trigonal Y$_2$Pd$_6$P$_3$ (space group No. 157), S$_{\mathrm{P}}$, 1 out of 9 | r2SCAN-L | ΔE$_{sub}$: 0.36 eV
monoclinic MnS$_2$ (space group No. 6), neutral H$_{\mathrm{i}}$, cell size N$_{atoms}$ = 24 | rVV10 | density of states within about 0.4 eV of the Fermi energy: 0.330 states/eV per atom | spin polarization P close to the Fermi level: 9.08 % | total magnetic moment per cell: 0.735 μ_B | maximum site-projected spin moment: 2.539 μ_B
YGeS (space group I4/mmm), Bi substituting for Ge, 1 in 10 | PET-MAD-S 1.6 (machine-learned potential) | ΔE$_{sub}$: 0.11 eV
C40 VGe$_2$ (space group No. 181) | PBEsol | atomic volume: 14.3 A^3/atom
NiAu$_2$, slab cut parallel to the (001) plane, ≈13 Å thick, Au → Cu substitution at the outermost Au sites | r2SCAN | density of states within about 0.2 eV of the Fermi energy: 0.612 states/eV per atom | spin polarization P close to the Fermi level: -51.01 % | maximum site-projected spin moment: 0.689 μ_B
tetragonal Ru$_2$AlSi(1 1 0) surface (space group No. 123), 4.1 Å slab | PET-OMAD-S (machine-learned potential) | surface energy per unit area: 2.32 J/m²
InGaSb2 (space group I-42d), (110) surface, 6.7 Å film | WC | electron affinity χ: 4.35 eV
ZrMnPt$_2$, slab cut parallel to the (100) plane, ≈8 Å thick, Mn → Ti substitution at the outermost Mn sites | r2SCAN | magnetization M: 0.52 Bohr magnetons per atom
orthorhombic NaAuO$_2$ (space group No. 63), neutral V$_{\mathrm{Au}}$, 48-atom supercell, elemental reference states | HSE06 (remark: doubtful: it includes the strain energy of another functional's geometry) | formation energy E$_f$: 4.16 eV
triclinic ordered Cd$_{0.375}$Zn$_{0.625}$S$_{0.625}$Se$_{0.375}$ (space group No. 1), neutral V$_{\mathrm{Se}}$ (next to 4 Zn), cell size N$_{atoms}$ = 32 | SOGGA | calculated widest band gap in the vicinity of the Fermi level: 1.233 eV | calculated HOMO-LUMO energy gap ΔE$_{HL}$: 1.233 eV
monoclinic Ba$_2$PdPH (space group No. 11) | GLLB-SC | hole eff. mass (directional harmonic avg.): 0.394 m₀
Sc2IrAl (space group Fm-3m), neutral Ir vacancy, 32-atom cell, from the pure elements | r2SCAN | formation energy E$_f$: 3.09 eV
rhombohedral Cu$_3$AgAl$_4$O$_8$ (space group No. 166) | MACE-MPA-0 (machine-learned potential) | atomic volume: 10.6 A^3/atom
tetragonal BaMg$_2$AgZn(1 0 0) surface (space group No. 107), 6.8 Å slab | rev-vdW-DF2 | electron work function: 3.28 eV
monoclinic ordered SnS$_{0.5}$Se$_{1.5}$ (space group No. 8) | LDA | hole eff. mass (directional harmonic avg.): 0.462 m₀
monoclinic PdNi$_2$Sn$_4$(1 1 0) surface (space group No. 12), 7.8 Å slab | HSE06 | density of states within about 0.2 eV of the Fermi energy: 0.444 states/eV per atom